First-principles data

Q: What does ωB97M-V/C-PCM//B3LYP-D4 give for aqueous hydrolysis of the silicon–nitrogen bond by H2O in silicon nitride modeled as the Si(NH₂)₃-N(SiH₃)₂ cluster (3 further explicit waters, in pure water, associative path) (remark: this method missed its lab check)?
A: The Gibbs free energy of association of the separated reactants into the reactant complex at 25 °C is 24.3 kJ/mol, the Gibbs free energy of the first transition state (Si-O bond formation) relative to the separated reactants at 25 °C is 88.6 kJ/mol, the relative Gibbs energy of intermediate 1 (adduct, 25 °C, separated reactants = 0) is 11.0 kJ/mol, the ΔG of the second intermediate vs. separated reactants (adduct, 25 °C) is 63.7 kJ/mol, the TS3 free energy vs. free reactants (Si-N bond rupture, 25 °C) is 72.9 kJ/mol and the free energy of the product complex with respect to the isolated reactants at 25 °C is -28.5 kJ/mol.

Q: What does PBE0-D3(BJ)/SMD//B3LYP-D4 give for aqueous-phase scission of the silicon–nitrogen bond in Si(OH)₃-N(CH₃)₂ (a molecular model for SiCN) by the F⁻ ion (3 further explicit waters, etchant at 1 mol/L, associative path) (remark: this method missed its lab check)?
A: The Gibbs free energy of association of the separated reactants into the reactant complex at 25 °C is 15.4 kJ/mol, the Gibbs free energy of the first transition state (Si-F bond formation) relative to the separated reactants at 25 °C is 54.4 kJ/mol, the Gibbs energy of the addition intermediate at 25 °C measured from the isolated reactants is 8.4 kJ/mol, the ΔG(isolated reactants → transition state 2) for cleavage of the Si–N bond at 25 °C is 10.8 kJ/mol and the free energy of the product complex with respect to the isolated reactants at 25 °C is -20.9 kJ/mol.